First-principles data

La4GeAsTe2 (P2/m), +1% biaxial strain in the (010) plane
functional: HSE06
computed band gap: 0.00 eV

PdCaCl₄ (I4/mcm, No. 140)
functional: PBEsol
cell volume per atom: 22.6 Å³/atom